Simulation summary

MS2 gives the (001) surface of Nb (space group Im-3m) (14.7 Å film) a density of states within about 0.2 eV of the Fermi level of 1.110 states/eV per atom.
PBE gives the (11-20) face of trigonal tungsten molybdenum nitride (WMoN₂) (space group P3m1) (slab thickness = 8.8 Å) a surface energy of 1.2 J/m².
r2SCAN+rVV10 gives the (110) face of diamond (carbon) (hydrogen-terminated film, 11.4 Å thick) an ionization potential of 3.1 eV.
PBE gives an Al-for-Si substitution (Al_{Si}) (site 1 of 4) in monoclinic Ge1 N4 Si2 (space group Pm) (substitution level 1/8) (remark: doubtful: the moment doesn't fit the electron count, so bands are partly filled on this k-mesh) a net spin moment of the cell of 0.727 μB and a largest spin moment on one atom of 0.146 μB.
optB86b-vdW predicts that the (110) face of tetragonal niobium tungsten carbide (NbWC₂) (space group P4/mmm) (slab thickness = 6.6 Å) has a calculated band gap of 0.0 eV.
PBE predicts that monoclinic Ge6 Sb2 Si10 W9 (space group Cm) (intermediate pair configuration) has a density of states within about 0.4 eV of the Fermi level of 0.251 states/eV per atom and an interaction energy of the pair (negative for attraction) of -0.147 eV.
r2SCAN gives the (100) surface of In3NAs2 (space group I-4m2) (8.1 Å film) a surface energy of 0.6 J/m².
PET-OMat-S (machine-learned potential) predicts that the (11-20) face of trigonal As1 Ga1 In3 N3 (space group P3m1) (slab thickness = 5.4 Å) has a surface energy of 0.6 J/m².
LDA+U predicts that a Cu-for-Ni substitution (Cu_{Ni}) in trigonal Ni2 P1 S6 Sb1 (space group P31m) (25% Cu-doped) (remark: doubtful: the moment doesn't fit the electron count, so bands are partly filled on this k-mesh) has a net spin moment of the cell of 2.31 μB and a largest spin moment on one atom of 0.870 μB.
HSE06 gives orthorhombic beryllium bromide (space group Ibam) a calculated band gap of 6.5 eV.
PBE predicts that Ti3HfCN3 (space group P4/mmm) has a lattice constant a of 4.349 Å and a lattice constant c of 4.389 Å.
PET-OMAD-S (machine-learned potential) gives the (010) face of monoclinic indium gallium arsenide (In₃GaAs₄) (space group Cm) (slab thickness = 6.3 Å) a surface energy of 0.6 J/m².